Simulation summary

formula & symmetry & system & functional & result \\
\hline
Sc$_{4}$SeS$_{2}$ & Cmcm & - & DFT-r2SCAN & elongation of the equilibrium shape 1.03; flatness of the equilibrium shape 1.06; share of the equilibrium shape on its main form of face 43 %; mean surface energy of the equilibrium shape 0.854 J/m²; formation energy of a 5 nm particle -1.548 eV per atom; sphericity of the equilibrium shape 0.89 \\
SmTiPt6 & P4/mmm & (113) surface & DFT-r2SCAN & surface energy 1.88 J/m² \\
Y$_{8}$Sc$_{7}$O$_{20}$(AsO$_{4}$) & P-1 & NSP calculation & r²SCAN0 & calculated band gap 4.94 eV \\
Zr$_{2}$Pd & Fd-3m & (311) surface plane & r²SCAN+rVV10 & surface energy 2.03 J/m² \\